According to DFT (r2SCAN), Pt12CrHf3 in P4/mmm, no. 123 has a per-atom electron population of the occupied Hf(5d) states of 2.9, an occupied Hf 5d band centre relative to EF of -4.02 eV, a per-atom electron population of the occupied Cr(3d) states of 4.9, an occupied Cr 3d band centre relative to EF of -1.72 eV, a per-atom electron population of the occupied Pt(5d) states of 8.9 and an occupied Pt 5d band centre relative to EF of -3.70 eV.

According to DFT (r2SCAN), La2NiAu in P21/m has a per-atom electron population of the occupied La(5d) states of 2.3, an occupied La 5d band centre relative to EF of -1.98 eV, a per-atom electron population of the occupied La(4f) states of 0.2, an occupied La 4f band centre relative to EF of -1.74 eV, a per-atom electron population of the occupied Ni(3d) states of 8.9 and an occupied Ni 3d band centre relative to EF of -1.74 eV.

According to DFT (r2SCAN), Ca2Pt3AgAl4 in P-4m2 has a per-atom electron population of the occupied Pt(5d) states of 9.2, an occupied Pt 5d band centre relative to EF of -3.85 eV, a per-atom electron population of the occupied Ag(4d) states of 9.8, an occupied Ag 4d band centre relative to EF of -5.92 eV, a per-atom electron population of the occupied Al(3p) states of 2.4 and an occupied Al 3p band centre relative to EF of -3.33 eV.

At the DFT (r2SCAN) level, Cu2GaS3 in Cc shows a per-atom electron population of the occupied Cu(3d) states of 9.6, an occupied Cu 3d band centre relative to EF of -2.24 eV, a per-atom electron population of the occupied Ga(4s) states of 1.0, an occupied Ga 4s band centre relative to EF of -8.30 eV, a per-atom electron population of the occupied Ga(4p) states of 1.7 and a per-atom electron population of the occupied S(3p) states of 4.8.

According to DFT (r2SCAN), GaRh2Fe4Si in P-4m2, no. 115 has a per-atom electron population of the occupied Fe(3d) states of 6.8, an occupied Fe 3d band centre relative to EF of -2.61 eV, a per-atom electron population of the occupied Rh(4d) states of 8.4, an occupied Rh 4d band centre relative to EF of -3.42 eV, a per-atom electron population of the occupied Ga(4s) states of 1.2 and an occupied Ga 4s band centre relative to EF of -7.82 eV.

At the DFT (r2SCAN) level, GaCu2Sc6 in Immm, no. 71 shows a per-atom electron population of the occupied Sc(3d) states of 1.8, an occupied Sc 3d band centre relative to EF of -1.32 eV, a per-atom electron population of the occupied Cu(3d) states of 9.6, an occupied Cu 3d band centre relative to EF of -3.69 eV, a per-atom electron population of the occupied Ga(4s) states of 1.3 and an occupied Ga 4s band centre relative to EF of -6.47 eV.

According to DFT (r2SCAN), CrHfSi in P-62m, no. 189 has a per-atom electron population of the occupied Hf(5d) states of 3.2, an occupied Hf 5d band centre relative to EF of -2.40 eV, a per-atom electron population of the occupied Cr(3d) states of 5.1, an occupied Cr 3d band centre relative to EF of -1.82 eV, a per-atom electron population of the occupied Si(3p) states of 3.0 and an occupied Si 3p band centre relative to EF of -3.33 eV.

At the DFT (r2SCAN) level, V3Mn5 in Cmmm shows a per-atom electron population of the occupied V(3d) states of 3.9, an occupied V 3d band centre relative to EF of -1.84 eV, a per-atom electron population of the occupied Mn(3d) states of 5.7 and an occupied Mn 3d band centre relative to EF of -2.70 eV.

At the r²SCAN+rVV10 level, K5O2Br in Cmcm, no. 63 shows a per-atom electron population of the occupied K(3p) states of 6.0, a mean energy of the filled potassium 3p states measured from the valence band edge of -13.59 eV, a per-atom electron population of the occupied O(2p) states of 5.4, a mean energy of the filled oxygen 2p states measured from the valence band edge of -0.28 eV, a per-atom electron population of the occupied Br(4p) states of 5.7 and a mean energy of the filled bromine 4p states measured from the valence band edge of -3.87 eV.

At the DFT (r2SCAN) level, Hg3Na2S4 in Pbca, no. 61 shows a per-atom electron population of the occupied Hg(5d) states of 9.9, a mean energy of the filled mercury 5d states measured from the valence band edge of -6.35 eV, a per-atom electron population of the occupied S(3p) states of 5.1 and a mean energy of the filled sulfur 3p states measured from the valence band edge of -1.88 eV.

According to DFT (r2SCAN), Nb2AgBa3O9 in C2/m, no. 12 has a per-atom electron population of the occupied O(2p) states of 5.1 and a mean energy of the filled oxygen 2p states measured from the valence band edge of -2.64 eV.

At the DFT (r2SCAN) level, GaNiCoZr in F-43m, no. 216 shows a per-atom electron population of the occupied Zr(4d) states of 3.3, an occupied Zr 4d band centre relative to EF of -2.80 eV, a per-atom electron population of the occupied Co(3d) states of 7.8, an occupied Co 3d band centre relative to EF of -2.31 eV, a per-atom electron population of the occupied Ni(3d) states of 8.8 and an occupied Ni 3d band centre relative to EF of -2.52 eV.

At the DFT (r2SCAN) level, wadeite-type TiK2Si3O9 shows a per-atom electron population of the occupied O(2p) states of 5.1 and a mean energy of the filled oxygen 2p states measured from the valence band edge of -2.49 eV.

According to DFT (r2SCAN), ZnPdHo in P-62m, no. 189 has a per-atom electron population of the occupied Ho(5d) states of 2.3, an occupied Ho 5d band centre relative to EF of -2.47 eV, a per-atom electron population of the occupied Pd(4d) states of 9.4, an occupied Pd 4d band centre relative to EF of -3.62 eV, a per-atom electron population of the occupied Zn(3d) states of 10 and an occupied Zn 3d band centre relative to EF of -7.31 eV.

At the DFT (r2SCAN) level, Ga12RhLa2 in P4/nbm, no. 125 shows a per-atom electron population of the occupied Ga(4s) states of 1.0, an occupied Ga 4s band centre relative to EF of -6.58 eV, a per-atom electron population of the occupied Ga(4p) states of 2.0 and an occupied Ga 4p band centre relative to EF of -3.51 eV.

According to DFT (r2SCAN), LaRh2GaAs in P4/nmm has a per-atom electron population of the occupied La(5d) states of 2.1, an occupied La 5d band centre relative to EF of -2.77 eV, a per-atom electron population of the occupied La(4f) states of 0.2, an occupied La 4f band centre relative to EF of -1.92 eV, a per-atom electron population of the occupied Rh(4d) states of 8.3 and an occupied Rh 4d band centre relative to EF of -2.74 eV.

At the r²SCAN+rVV10 level, KCeInSe3 in P21/m shows a per-atom electron population of the occupied K(3p) states of 6.0, an occupied K 3p band centre relative to EF of -14.35 eV, a per-atom electron population of the occupied Ce(5d) states of 1.9, a per-atom electron population of the occupied Ce(4f) states of 1.1, an occupied Ce 4f band centre relative to EF of -0.50 eV and a per-atom electron population of the occupied In(5s) states of 1.2.

According to DFT (r2SCAN), ZrHfCS in P-3m1, no. 164 has a per-atom electron population of the occupied Hf(5d) states of 2.9, a per-atom electron population of the occupied Zr(4d) states of 2.9, an occupied Zr 4d band centre relative to EF of -3.70 eV, a per-atom electron population of the occupied C(2p) states of 3.3, an occupied C 2p band centre relative to EF of -3.84 eV and a per-atom electron population of the occupied S(3p) states of 4.6.

According to DFT (r2SCAN), Mo2Mn3Si in R-3m has a per-atom electron population of the occupied Mo(4d) states of 5.4, an occupied Mo 4d band centre relative to EF of -2.47 eV, a per-atom electron population of the occupied Mn(3d) states of 5.7, an occupied Mn 3d band centre relative to EF of -2.84 eV, a per-atom electron population of the occupied Si(3p) states of 3.1 and an occupied Si 3p band centre relative to EF of -4.46 eV.

At the r²SCAN+U level, ZnMn3Nb2O9 in P3c1 shows a per-atom electron population of the occupied O(2p) states of 5.0 and a mean energy of the filled oxygen 2p states measured from the valence band edge of -3.78 eV.

At the DFT (r2SCAN) level, La4B4Cl5 in C2/m shows a per-atom electron population of the occupied Cl(3p) states of 5.4 and an occupied Cl 3p band centre relative to EF of -5.89 eV.

At the DFT (r2SCAN) level, SnPt3 in P63/mmc, no. 194 shows a per-atom electron population of the occupied Pt(5d) states of 9.1, an occupied Pt 5d band centre relative to EF of -3.31 eV, a per-atom electron population of the occupied Sn(5s) states of 1.4, an occupied Sn 5s band centre relative to EF of -8.69 eV, a per-atom electron population of the occupied Sn(5p) states of 2.6 and an occupied Sn 5p band centre relative to EF of -5.15 eV.

According to DFT (r2SCAN), UPb3Li2S6 in C2/m, no. 12 has a per-atom electron population of the occupied Pb(6s) states of 1.9, a mean energy of the filled lead 6s states measured from the valence band edge of -7.43 eV, a per-atom electron population of the occupied Pb(6p) states of 1.5, a per-atom electron population of the occupied U(6d) states of 2.4, a per-atom electron population of the occupied U(5f) states of 2.9 and a mean energy of the filled uranium 5f states measured from the valence band edge of -0.74 eV.

According to DFT (r2SCAN), La6Ti3O5Se9 in C2/m has a per-atom electron population of the occupied La(5d) states of 1.4, an occupied La 5d band centre relative to EF of -3.84 eV, a per-atom electron population of the occupied La(4f) states of 0.2, an occupied La 4f band centre relative to EF of -3.03 eV, a per-atom electron population of the occupied Ti(3d) states of 2.3 and an occupied Ti 3d band centre relative to EF of -3.23 eV.

According to r²SCAN+rVV10, ScRb4SbCl12 in P4/mmm, no. 123 has a per-atom electron population of the occupied Cl(3p) states of 5.5 and a mean energy of the filled chlorine 3p states measured from the valence band edge of -1.81 eV.

At the r²SCAN+rVV10 level, trigonal magnesium bismuthide shows a per-atom electron population of the occupied Bi(6s) states of 1.9, a mean energy of the filled bismuth 6s states measured from the valence band edge of -11.01 eV, a per-atom electron population of the occupied Bi(6p) states of 4.9 and a mean energy of the filled bismuth 6p states measured from the valence band edge of -2.50 eV.

At the DFT (r2SCAN) level, Nb6FeIn in Pm-3 shows a per-atom electron population of the occupied In(5p) states of 2.3 and an occupied In 5p band centre relative to EF of -2.76 eV.

According to DFT (r2SCAN), MgZn4(Se2O4)(Se2O5)2(SeO3)2 in P1 has a per-atom electron population of the occupied Zn(3d) states of 9.9, a mean energy of the filled zinc 3d states measured from the valence band edge of -5.78 eV, a per-atom electron population of the occupied Se(4p) states of 2.2, a mean energy of the filled selenium 4p states measured from the valence band edge of -5.73 eV, a per-atom electron population of the occupied O(2p) states of 4.8 and a mean energy of the filled oxygen 2p states measured from the valence band edge of -4.11 eV.

At the r²SCAN+rVV10 level, Ba4SiAs4 in P-43n, no. 218 shows a per-atom electron population of the occupied Ba(5p) states of 6.0, a mean energy of the filled barium 5p states measured from the valence band edge of -13.09 eV, a per-atom electron population of the occupied Si(3p) states of 2.6, a per-atom electron population of the occupied As(4s) states of 1.7, a mean energy of the filled arsenic 4s states measured from the valence band edge of -9.47 eV and a per-atom electron population of the occupied As(4p) states of 4.6.

At the r²SCAN+rVV10 level, C10H24Br2GeP2 in C2/c shows a per-atom electron population of the occupied Ge(4s) states of 1.8, a mean energy of the filled germanium 4s states measured from the valence band edge of -5.77 eV, a per-atom electron population of the occupied Ge(4p) states of 2.2, a per-atom electron population of the occupied C(2p) states of 3.4, a per-atom electron population of the occupied P(3p) states of 2.8 and a per-atom electron population of the occupied H(1s) states of 0.7.

According to DFT (r2SCAN), ZrBi2CaO6 in R3, no. 146 has a per-atom electron population of the occupied Bi(6s) states of 1.8, a mean energy of the filled bismuth 6s states measured from the valence band edge of -8.15 eV, a per-atom electron population of the occupied Bi(6p) states of 1.4, a mean energy of the filled bismuth 6p states measured from the valence band edge of -3.40 eV, a per-atom electron population of the occupied Zr(4d) states of 1.8 and a mean energy of the filled zirconium 4d states measured from the valence band edge of -3.04 eV.

According to DFT (r2SCAN), Ti5ZnGa3 in P63/mcm has a per-atom electron population of the occupied Ga(4p) states of 2.7 and an occupied Ga 4p band centre relative to EF of -2.40 eV.